First-principles data

amorphous InGaO_x (In/Ga = 3/1), O atom (bonded to 4 In; to 3 In without the defect; 3.73 Å from the defect) at an O vacancy with one H 3.7 Å away (charge -1; as H on metal; the missing O was bonded to 2 In and 1 Ga; the metals nearest to the vacant site are In at 2.0 Å, In at 2.0 Å, In at 3.4 Å, In at 3.4 Å and In at 3.5 Å) by r²SCAN (remark: such values missed their lab check; a learned potential made the glass; metals trap two of the electrons, and in HSE06 such forms are almost never as stable as charge +1) => C_Q(¹⁷O) -1.33 MHz, η_Q 0.36
non-crystalline In–Ga–Zn oxide with [In]:[Ga]:[Zn] = 1:1:4, O atom (bonded to 3 In and 1 Zn at 2.05 to 2.27 Å), quenched structure 6, no defects by HSE06 on r2SCAN geometries (remark: such values missed their lab check; a learned potential made the glass) => C_Q(¹⁷O) 2.06 MHz
amorphous GaZnO_x (Ga/Zn = 1/1), O atom (bonded to 2 Ga and 1 Zn; 2.98 Å from the defect) at an O vacancy (charge +2; the missing O was bonded to 1 Ga and 2 Zn; nearest metals Ga at 2.3 Å, Zn at 2.4 Å, Zn at 2.9 Å, Ga at 2.9 Å and Ga at 3.1 Å) by r²SCAN (remark: such values missed their lab check; a learned potential made the glass) => C_Q(¹⁷O) 4.89 MHz, η_Q 0.55
amorphous InZnO_x (In/Zn = 1/2), O atom (bonded to 2 In and 2 Zn; 3.20 Å from the defect) at interstitial H (charge +1; as a hydroxyl; nearest metals Zn at 2.3 Å, Zn at 2.4 Å, In at 2.5 Å, Zn at 2.5 Å and Zn at 2.6 Å) by HSE06 on r2SCAN geometries (remark: such values missed their lab check; a learned potential made the glass) => C_Q(¹⁷O) -1.85 MHz
non-crystalline In–Ga–Zn oxide with [In]:[Ga]:[Zn] = 1:2:1, O atom (bonded to 1 In, 1 Ga and 2 Zn; 3.30 Å from the defect) at an O vacancy (charge 0; the missing O was bonded to 1 In, 1 Ga and 1 Zn; nearest metals Ga at 1.7 Å, Zn at 1.7 Å, In at 2.9 Å, Ga at 3.1 Å and Ga at 3.2 Å) by LAK on r2SCAN geometries (remark: such values missed their lab check; a learned potential made the glass; includes a lasting rearrangement of the glass) => C_Q(¹⁷O) 2.36 MHz
amorphous InZnO_x (In/Zn = 1/5), O atom (bonded to 1 In and 3 Zn; 3.33 Å from the defect) at two interstitial H from a split H2 (charge 0; as one H on metal and a hydroxyl; the metals nearest to either H are Zn at 1.6 Å, Zn at 2.4 Å, Zn at 2.5 Å, In at 2.6 Å and In at 2.7 Å) by r²SCAN (remark: such values missed their lab check; a learned potential made the glass; includes a lasting rearrangement of the glass) => C_Q(¹⁷O) -2.03 MHz, η_Q 0.36
non-crystalline In–Ga–Zn oxide with [In]:[Ga]:[Zn] = 1:4:1, O atom (bonded to 3 Ga at 1.87 to 1.89 Å), quenched structure 5, no defects by r²SCAN (remark: such values missed their lab check; a learned potential made the glass) => C_Q(¹⁷O) 5.95 MHz, η_Q 0.35
amorphous GaZnO_x (Ga/Zn = 2/1), O atom (bonded to 2 Ga and 1 Zn; 3.06 Å from the defect) at interstitial H (charge -1; as a hydroxyl; nearest metals Ga at 2.5 Å, Zn at 2.6 Å, Ga at 2.7 Å, Zn at 2.7 Å and Zn at 2.9 Å) by r²SCAN (remark: such values missed their lab check; a learned potential made the glass; metals trap two of the electrons; includes a lasting rearrangement of the glass) => C_Q(¹⁷O) 4.90 MHz, η_Q 0.62
non-crystalline In–Ga–Zn oxide with [In]:[Ga]:[Zn] = 2:3:1, O atom (bonded to 2 In and 1 Ga at 1.80 to 2.14 Å), quenched structure 6, no defects by HSE06 on r2SCAN geometries (remark: such values missed their lab check; a learned potential made the glass) => C_Q(¹⁷O) 5.17 MHz
amorphous In-Ga-Zn oxide (In:Ga:Zn = 4:2:3), O atom (bonded to 1 In, 1 Ga and 1 Zn; 2.96 Å from the defect) at an O vacancy (charge +2; the missing O was bonded to 2 In, 1 Ga and 1 Zn; nearest metals In at 2.1 Å, Zn at 2.3 Å, Ga at 2.5 Å, In at 2.7 Å and In at 3.4 Å) by HSE06 on r2SCAN geometries (remark: such values missed their lab check; a learned potential made the glass) => C_Q(¹⁷O) -5.65 MHz
amorphous InZnO_x (In/Zn = 5/1), O atom (bonded to 3 In; 2.85 Å from the defect) at an O vacancy holding one H (charge +1; as H on metal; the missing O was bonded to 4 In; nearest metals In at 2.0 Å, In at 2.3 Å, In at 2.5 Å, In at 2.9 Å and Zn at 3.4 Å) by r²SCAN (remark: such values missed their lab check; a learned potential made the glass) => C_Q(¹⁷O) 3.53 MHz, η_Q 0.58
amorphous GaZnO_x (Ga/Zn = 5/1), O atom (bonded to 2 Ga and 1 Zn at 1.82 to 1.93 Å), quenched structure 3, no defects by HSE06 on r2SCAN geometries (remark: such values missed their lab check; a learned potential made the glass) => C_Q(¹⁷O) 5.60 MHz
amorphous InGaO_x (In/Ga = 1/5), O atom (bonded to 1 In and 2 Ga; 3.39 Å from the defect) at an O vacancy holding one H (charge +1; as H on metal; the missing O was bonded to 4 Ga; nearest metals Ga at 1.9 Å, Ga at 2.1 Å, Ga at 2.5 Å, Ga at 2.7 Å and Ga at 3.0 Å) by LAK on r2SCAN geometries (remark: such values missed their lab check; a learned potential made the glass; the structure isn't a minimum in HSE06; includes a lasting rearrangement of the glass) => C_Q(¹⁷O) 5.06 MHz
amorphous In-Ga-Zn oxide (In:Ga:Zn = 4:1:1), O atom (bonded to 4 In; 2.80 Å from the defect) at an O vacancy (charge 0; the missing O was bonded to 4 In; nearest metals In at 1.8 Å, In at 2.0 Å, In at 2.4 Å, In at 2.7 Å and In at 3.6 Å) by HSE06 on r2SCAN geometries (remark: such values missed their lab check; a learned potential made the glass; it may ionize in a larger cell) => C_Q(¹⁷O) -4.04 MHz
non-crystalline In–Ga–Zn oxide with [In]:[Ga]:[Zn] = 5:1:3, O atom (bonded to 3 In and 1 Zn; 3.87 Å from the defect) at interstitial H (charge -1; as a hydroxyl; nearest metals In at 2.5 Å, In at 2.6 Å, In at 2.6 Å, Ga at 2.7 Å and Zn at 3.0 Å) by r²SCAN (remark: such values missed their lab check; a learned potential made the glass; it may ionize in a larger cell; metals trap two of the electrons, and in HSE06 such forms are almost never as stable as charge +1; the sign means little, as η is near 1) => C_Q(¹⁷O) 2.13 MHz, η_Q 0.99
amorphous In-Ga oxide (In:Ga = 1:1), O atom (bonded to 2 In and 2 Ga at 1.87 to 2.23 Å), defect-free, quenched sample 6 by r²SCAN (remark: such values missed their lab check; a learned potential made the glass) => C_Q(¹⁷O) 2.47 MHz, η_Q 0.51
amorphous InGaO_x (In/Ga = 2/1), O atom (of a hydroxyl; neighbours In at 2.09 Å (which has 4 O), In at 2.35 Å (7 O), In at 2.53 Å (6 O); H at 0.974 Å; 0.97 Å from the defect) at interstitial H (charge -1; as a hydroxyl; nearest metals Ga at 2.3 Å, In at 2.4 Å, In at 2.5 Å, In at 2.7 Å and In at 2.8 Å) by HSE06 on r2SCAN geometries (remark: such values missed their lab check; a learned potential made the glass; it may ionize in a larger cell; metals trap two of the electrons, and in HSE06 such forms are almost never as stable as charge +1; the sign means little, as η is near 1) => C_Q(¹⁷O) -3.52 MHz, η_Q 0.99
amorphous InGaO_x (In/Ga = 1/2), O atom (bonded to 3 In and 1 Ga; 2.93 Å from the defect) at an O vacancy (charge +2; the missing O was bonded to 2 In and 1 Ga; nearest metals Ga at 2.0 Å, In at 2.1 Å, In at 2.5 Å, In at 3.0 Å and In at 3.2 Å) by HSE06 on r2SCAN geometries (remark: such values missed their lab check; a learned potential made the glass) => C_Q(¹⁷O) 3.15 MHz
non-crystalline In–Ga–Zn oxide with [In]:[Ga]:[Zn] = 1:3:6, O atom (bonded to 1 In and 3 Zn at 1.92 to 2.21 Å), quenched structure 5, no defects by HSE06 on r2SCAN geometries (remark: such values missed their lab check; a learned potential made the glass) => C_Q(¹⁷O) 1.94 MHz
amorphous In-Ga-Zn oxide (In:Ga:Zn = 3:2:1), O atom (bonded to 1 In and 2 Ga; 3.02 Å from the defect) at interstitial H (charge +1; as a hydroxyl; nearest metals Ga at 2.5 Å, In at 2.6 Å, In at 2.8 Å, In at 3.1 Å and In at 3.3 Å) by LAK on r2SCAN geometries (remark: such values missed their lab check; a learned potential made the glass) => C_Q(¹⁷O) 4.84 MHz
amorphous phase of InGaZnO4 (3 K/ps quench), O atom (of a hydroxyl; neighbours Ga at 1.90 Å (which has 4 O), Zn at 2.03 Å (4 O), Zn at 2.15 Å (5 O); H at 1.022 Å; 1.02 Å from the defect) at interstitial H (charge -1; as a hydroxyl; nearest metals Ga at 2.3 Å, Zn at 2.4 Å, Zn at 2.5 Å, Zn at 2.6 Å and In at 2.6 Å) by r²SCAN (remark: such values missed their lab check; a learned potential made the glass; it may ionize in a larger cell; metals trap two of the electrons, and in HSE06 such forms are almost never as stable as charge +1; the sign means little, as η is near 1) => C_Q(¹⁷O) 3.85 MHz, η_Q 0.91
amorphous Ga-Zn oxide (Ga:Zn = 1:5), O atom (of a hydroxyl; neighbours Ga at 1.87 Å (which has 4 O), Zn at 2.16 Å (5 O); H at 0.971 Å; 0.97 Å from the defect) at interstitial H (charge -1; as a hydroxyl; nearest metals Ga at 2.3 Å, Zn at 2.6 Å, Zn at 2.7 Å, Ga at 2.7 Å and Ga at 3.4 Å) by HSE06 on r2SCAN geometries (remark: such values missed their lab check; a learned potential made the glass; metals trap two of the electrons, and in HSE06 such forms are almost never as stable as charge +1) => C_Q(¹⁷O) -6.69 MHz, η_Q 0.52
non-crystalline In–Ga–Zn oxide with [In]:[Ga]:[Zn] = 3:1:1, O atom (bonded to 3 In and 1 Zn; 3.36 Å from the defect) at an O vacancy (charge +2; the missing O was bonded to 2 In and 1 Ga; nearest metals Ga at 2.1 Å, In at 2.2 Å, In at 2.3 Å, In at 3.1 Å and Zn at 3.4 Å) by r²SCAN (remark: such values missed their lab check; a learned potential made the glass; the sign means little, as η is near 1) => C_Q(¹⁷O) -3.15 MHz, η_Q 0.96
amorphous In-Ga-Zn oxide (In:Ga:Zn = 5:1:6), O atom (bonded to 2 In and 1 Zn; to 3 In and 1 Zn without the defect; 3.24 Å from the defect) at an O vacancy (charge 0; the missing O was bonded to 3 In; nearest metals In at 1.5 Å, In at 2.2 Å, In at 2.6 Å, In at 3.5 Å and Zn at 3.5 Å) by r²SCAN (remark: such values missed their lab check; a learned potential made the glass; includes a lasting rearrangement of the glass) => C_Q(¹⁷O) 1.97 MHz, η_Q 0.39